Calculated properties

amorphous In-Ga-Zn oxide (In:Ga:Zn = 4:2:3), O atom (bonded to 2 In, 1 Ga and 1 Zn; 3.28 Å from the defect) at interstitial H (charge -1; as a hydroxyl; nearest metals In at 2.3 Å, Zn at 2.5 Å, In at 2.6 Å, Zn at 2.8 Å and In at 2.9 Å) by LAK on r²SCAN geometries (remark: such values missed their lab check; a learned potential made the glass; metals trap two of the electrons, and in HSE06 such forms are almost never as stable as charge +1; includes a lasting rearrangement of the glass; the sign means little, as η is near 1) -> ¹⁷O C_Q -1.98 MHz
gas-phase ion-pair formation e⁻ + SiH3(dmae) → SiH2(dmae)⁺ + H⁻ + e⁻, dmae: 2-dimethylaminoethoxo by ωB97M-V//ωB97X-D3(BJ) (remark: not checked against measurements) -> thermochemical reaction threshold ΔE(0 K) 7.43 eV
LiNbO3 (R3c), LiNbO3-type structure, in shear on (01-12) along [01-1-1], other stresses relaxed by DFT (r2SCAN) -> strain normal to the shear plane at 1.4% shear strain 0.0 %, strain normal to the shear plane at 3.5% shear strain 0.0 %, strain normal to the shear plane at 7% shear strain 0.1 %, strain normal to the shear plane at 10.5% shear strain 0.6 %, strain normal to the shear plane at 12.2% shear strain 1.0 %, strain normal to the shear plane at 14% shear strain 1.4 %
amorphous InGaZnO4, O atom (bonded to 1 In, 1 Ga and 2 Zn; 3.35 Å from the defect) at interstitial H (charge +1; as a hydroxyl; nearest metals Ga at 2.4 Å, Zn at 2.6 Å, Ga at 2.6 Å, Ga at 3.1 Å and Zn at 3.1 Å) by DFT (r2SCAN) (remark: not checked against measurements; a learned potential made the glass; without the cell's charged background, about 0.2 eV higher per unit of positive charge; with the core hole its sign may differ) -> initial-state ΔBE(O 1s) vs. the O mean in the defect-free film 0.41 eV, O 1s binding energy shift in the initial-state approximation, relative to the same atom without the defect 0.18 eV
reaction Ru(EtCp)2* + H* → Ru(EtCp)* + EtCpH* on Ru/Si-terminated CsCl-type RuSi(110), EtCpH: 1-ethylcyclopentadiene by harmonic transition-state theory on r²SCAN+rVV10//rev-vdW-DF2 (remark: the same calculation in rev-vdW-DF2 missed its lab check on barriers; the path may rise further; only an estimate, as no saddle converged) -> base-10 logarithm of the per-site forward rate constant in s⁻¹ at 200 °C and unit coverages 6.1, base-10 logarithm of the per-site forward rate constant in s⁻¹ at 300 °C and unit coverages 7.2, base-10 logarithm of the per-site forward rate constant in s⁻¹ at 400 °C and unit coverages 7.9, log10 of the reverse rate constant in s⁻¹ at 300 °C, per site at unit coverages -0.7
aqueous half-reaction [Pt(OH)4(H2O)2] + 2 e⁻ ⇌ [Pt(OH)4]²⁻ + 2 H2O by r²SCAN-D4/SMD//B3LYP-D4 with 12 explicit outer waters (remark: the method's mean absolute error on like measurements is 0.30 V) -> standard redox potential (vs. SHE) 0.22 V
polar orthorhombic (Pca21) Hf0.5Zr0.5O2 with Al on 6.25% of the cation sites, Ga on 6.25% of the cation sites and compensating vacancies on 3.12% of the O sites, stress-free, one quasi-random Hf14Zr14Al2Ga2O62 cell by r²SCAN+rVV10 (remark: the polar phase is strongly distorted) -> mean Z* of Al 3.32 e, mean Z* of Hf 5.14 e, mean Z* of Zr 5.24 e, mean Z* of Ga 3.42 e, mean Z* of O -2.56 e
α-cristobalite SiO2(101) surface with a coverage of 4.9 F/nm², etch step (*O)3SiF + COF2(g) → (*O)2SiF2 + *OCOF (COF2 breaking the Si-O back bond), 1.63 nm² cell by transition-state theory on rev-vdW-DF2//r²SCAN+rVV10 (remark: r2SCAN+rVV10 missed its lab check on barriers) -> log10(r/s⁻¹) for barrier crossing per vacant site from the gas at 1 Torr and 25 °C -26.1, log10(r/s⁻¹) for barrier crossing per vacant site from the gas at 1 Torr and 250 °C -14.6, log10(r/s⁻¹) for barrier crossing per vacant site from the gas at 1 Torr and 600 °C -8.2, log10 of the rate constant in s⁻¹ for reaction from the adsorbed state at 25 °C -19.1, log10 of the rate constant in s⁻¹ for reaction from the adsorbed state at 250 °C -6.4, log10 of the rate constant in s⁻¹ for reaction from the adsorbed state at 600 °C 0.4